Rh6Cu3SnSi2 in Immm was studied in rVV10 (remark: doubtful: it includes the strain energy of another functional's geometry), where its energy relative to the composition-weighted average of Rh$_2$CuSi and Rh$_2$CuSn in their Fm-3m forms equals 9.119 meV/atom.